DFT results

CoZr₂Sb in P2₁/m, #11 by HSE06 (remark: without LO-TO splitting) -> highest phonon wavenumber at q = 0 (without LO–TO splitting) 232 cm⁻¹